Calculated properties

r2SCAN+rVV10 predicts that CO2 adsorbed on Ir(111), with a quarter layer of O in fcc hollows (2×2) (coverage 0.98 per nm², intact) has a minimum O-Ir distance between adsorbate O and surface Ir of 2.65 Å and a maximum change in C–O bond length upon adsorption of 0.009 Å.